CH3C(O)CHC(CH2)O adsorbed on Al-terminated theta-CuAl2(001) by rev-vdW-DF2 (remark: this method missed its lab check) → formation energy (against CH4(g), H2O(g) and H2(g)) 2.59 eV
gas-phase oxidative addition Rh(C2H4)Cp + NH3 → RhH(C2H4)(NH2)Cp by transition-state theory with Eckart tunneling on ωB97M-V//ωB97X-D3(BJ) (remark: this method missed its lab check on rates; may be far slower at low pressure) → log10 of the reaction probability per collision (100 °C, high-pressure limit) -9.3, log10 of the reaction probability per collision (200 °C, high-pressure limit) -8.4, log10 of the reaction probability per collision (300 °C, high-pressure limit) -7.7, log10 of the reaction probability per collision (400 °C, high-pressure limit) -7.2
3C-SiC (F-43m), B on Si's site, 3C polytype, charge 0, spin 1/2, about C3v symmetry, nucleus: Si with 4 C at 1.89 Å, 4.65 Å from the atom with the most spin, mean of 3 alike by DFT-HSE06 → net spin on the atom (in its Voronoi cell) 0.005 electrons, net p spin on the atom (in its PAW sphere) 0.002 electrons, net d spin on the atom (in its PAW sphere) 0.001 electrons
cubic C (Fd-3m, no. 227), complex of H in an interstitial position and H in an interstitial position, charge 0, atom: C with 1 H at 1.02 Å and 3 C at 1.50 Å, 1.0 Å from the defect by r2SCAN ΔSCF (remark: such values missed their lab check; it made C-H's shift too negative) → core-level C 1s binding-energy shift (relative to the perfect crystal) -1.41 eV
zinc-blende InP (F-43m), Sb on In's site by DFT-HSE06 → distance from the Sb atom to its nearest neighbour, P (charge +1) 2.57 Å, displacement of the Sb atom from the lattice site (charge +1) 0.08 Å, distance from the Sb atom to its nearest neighbour, P (charge 0) 2.60 Å, displacement of the Sb atom from the lattice site (charge 0) 0.40 Å
reactant complex of the gas-phase insertion Al(CH3CH(CH3)O)(CH3)2 + SiH2 → Al(CH3CH(CH3)O)(SiH2CH3)(CH3), calculated as a singlet by PW6B95-D3(BJ)//ωB97X-D3(BJ) (remark: not checked against measurements) → enthalpy at 298 K relative to the separated reactants -74.3 kJ/mol
a-In–Ga–Zn–O with cation ratio In:Ga:Zn = 2:1:1, O atom (bonded to 2 In, 1 Ga and 1 Zn; 3.37 Å from the defect) at an O vacancy (charge 0; the missing O was bonded to 4 In; nearest metals In at 1.9 Å, In at 2.2 Å, In at 2.6 Å, In at 2.7 Å and Zn at 3.2 Å) by LAK on r2SCAN geometries (remark: such values missed their lab check; a learned potential made the glass) → quadrupole coupling C_Q of ¹⁷O 2.59 MHz
amorphous HfO2 surface with an OH density of 6.7 nm⁻², reaction OH* + SiMe3(NHSiMe3) → hmds* + H2O (SiMe3(NHSiMe3) = hexamethyldisilazane), lateral cell area: 1.19 nm² by r2SCAN+rVV10 (remark: one patch of a glass that a learned potential made) → H-O distance at the transition state (a bond that the reaction forms) 1.16 Å, Hf-N distance at the transition state (a bond that the reaction forms) 2.44 Å, N-H distance at the transition state (a bond that the reaction breaks) 1.36 Å, lower bound on the transition state's imaginary frequency 942 cm-1
m-ZrO2, C on the O site, charge -1, spin 1/2, on the O site with 4 Zr at a mean 2.21 Å, about C1 symmetry, nucleus: O with 4 Zr at 2.14 to 2.32 Å, 2.69 Å from the atom with the most spin by DD-PBE0 on HSE06 geometries (remark: this charge is never the stable one) → isotropic ¹⁷O hyperfine coupling a -16.6 MHz, axial ¹⁷O hyperfine coupling b (A∥ = a + 2b) -5.37 MHz, quadrupole coupling eQVzz/h of ¹⁷O -0.82 MHz, net spin on the atom (in its Voronoi cell) 0.036 electrons
B32 LiIn, crystal structure from r2SCAN by r2SCAN+SOC (remark: the lattice has imaginary phonons at 295 K in one or more functionals) → product ρλ of resistivity and mean free path (constant mean free path) 50.0 ×10⁻¹⁶ Ω m²
bare Si(001)-(2×1) surface, biaxial strain −1.5%, reaction Ge (adatom) + Si (top layer) → Ge (top layer) + Si (adatom) (an adatom's exchange into the top layer), 2.29 nm² slab cell by rev-vdW-DF2//r2SCAN+rVV10 (remark: not checked against measurements; a bare dimer is flat rather than buckled in some state) → reaction energy 0.32 eV
reaction chain-C6* → CCCC* + C2* on Si-terminated tetragonal WSi2(112), chain-C6: a chain of bare carbon atoms by harmonic transition-state theory on RPBE//rev-vdW-DF2 → log10 of the forward rate constant in s⁻¹ (200 °C) -9.2, log10 of the forward rate constant in s⁻¹ (300 °C) -5.0, log10 of the forward rate constant in s⁻¹ (400 °C) -2.1, log10 of the backward rate constant in s⁻¹ (300 °C, per site at unit coverages) 4.2
gas-phase reaction Zn(nPr)Cl → ZnHCl + propene by ωB97M(2)//PBE0-D3(BJ) (remark: not checked against measurements) → activation enthalpy at 298 K (one step) 207.0 kJ/mol
gaseous MoCpCl(CO), name: carbonylchloro(cyclopentadienyl)molybdenum by ωB97X-D3(BJ) → Hirshfeld spin population on the Cl atom 0.13, Hirshfeld spin population on the carbonyl ligand 0.15
Al substituting for Ni at the (101) twin boundary in MnP-type NiSi, 0.99 solute atoms per nm² by DFT-PBEsol (remark: not checked against measurements; a lower structure may exist) → segregation energy from the same sort of site in bulk NiSi (negative if bound) (most stable site) -1.71 eV
H at an interstitial site near the interface between (1-100)-oriented 4H-SiC and its SiO2 overlayer, 2.9 Å into the 4H-SiC from interface 1, bonded to 1 C + 1 Si at charge +1, bonded to 3 Si at charge -1 by DFT-HSE06 (remark: one site in one model; its depth differs with its charge; this method missed its lab check) → effective correlation energy U (charge 0) -1.15 eV
free-standing ML β-ZrNCl containing one Re_Zr point defect by DFT-HSE06 (remark: such sites, shapes and spins missed their lab check) → net spin moment (charge +2) 1 μB, distance from the Re atom to its nearest neighbour, N (charge +2) 1.79 Å, Bader charge of the Re atom (charge +2) 2.25 e, net spin moment (charge +1) 2 μB, distance from the Re atom to its nearest neighbour, N (charge +1) 1.96 Å, Bader charge of the Re atom (charge +1) 2.08 e
Si(111) with one Si-H bond per outermost atom, of which 2.6 per nm² are converted to Si-Br, recoil ejection of Br from the surface, single recoil event of 4.817 eV, outermost Br knocked outward at 0° to the surface normal, 1 Br-Si bond to the substrate, 1.15 nm² supercell at 0 K by r2SCAN molecular dynamics → force pulling the Br back (at 16.19 fs) 2.31 eV/Å, force pulling the Br back (at 33.79 fs) 2.20 eV/Å, force pulling the Br back (at 55.79 fs) 1.86 eV/Å, force pulling the Br back (at 82.19 fs) 1.28 eV/Å, force pulling the Br back (at 117.39 fs) 0.35 eV/Å
CaZnPb (P63/mmc), r2SCAN structure by LAK + Boltzmann transport with a constant mean free path (remark: not checked against measurements) → transverse orbital magnetoresistance Δρ/ρ (averaged over three axes, with field times mean free path at 100 T nm) 2.9 %, transverse orbital magnetoresistance Δρ/ρ (averaged over three axes, with field times mean free path at 1000 T nm) 130 %, longitudinal orbital magnetoresistance Δρ/ρ (averaged over three axes, with field times mean free path at 100 T nm) 0.57 %, longitudinal orbital magnetoresistance Δρ/ρ (averaged over three axes, with field times mean free path at 1000 T nm) 9.4 %
beta-Ga2O3 (C2/m, no. 12), W on the Ga site, charge state +2, total spin 1/2, Ga site with CN = 6 (avg. Ga–O 2.00 Å), point group ≈ Cs by r2SCAN on HSE06 geometries → net spin on all the Ga atoms 0.06 electrons, net spin on all the O atoms 0.20 electrons, net spin on all the W atoms 0.74 electrons
Zr in place of Hf at the 180° domain wall on (010) in polar orthorhombic (Pca21) HfO2, with the tetragonal pattern kept and the polar layers in register, charge 0, defect at (0, 0, 0) of the non-polar parent's cell, one defect per 53 Å² of wall, wall moving with oxygen staying in its cation tetrahedron by HSE06 on r2SCAN+rVV10 geometries (remark: not checked against measurements) → barrier for the wall to step through the defect (easier direction) 0.211 eV, barrier for the wall to step through the defect (harder direction) 0.229 eV, highest overall climb for the wall to pass the defect (easier direction) 0.276 eV, highest overall climb for the wall to pass the defect (harder direction) 0.277 eV, barrier for the same area of wall without the defect 0.254 eV
CNC(CH3)NC* + O* → CNC(CH2)NC* + OH* step on the (111) surface of Rh by RPBE//rev-vdW-DF2 → activation barrier from the separately adsorbed reactants 1.88 eV
gas-phase dissociation 2-C4F8⁺ → CF3CFCFCF2 + F⁺, parent molecule: (E)-octafluoro-2-butene by ωB97M-V//ωB97X-D3(BJ) (remark: not checked against measurements) → dissociation energy at 0 K 11.58 eV
the gas-phase dissociative electron attachment e⁻ + Ru(CO)2(PH3) → Ru(CO)2⁻ + PH3 by r2SCAN-D4//ωB97X-D3(BJ) (remark: not checked against measurements) → thermochemical threshold energy at 0 K -0.06 eV